Crystal	Case	Method	Remark	(+3/+1) charge transition level above the VBM of InAs [eV]	(+2/+1) charge transition level above the VBM of InAs [eV]	(+1/0) charge transition level above the VBM of InAs [eV]
an As vacancy near the interface of HfO2 on In-terminated InAs(001)	1.9 Å into the InAs from interface 1, the upper cation-terminated (001) face of InAs against HfO2, at a site bonded to 4 In	TASK	one site in one model; one charge is only metastable; not converged with the cell's size; the same calculation in HSE06 missed its lab check	-0.16	-0.29	0.71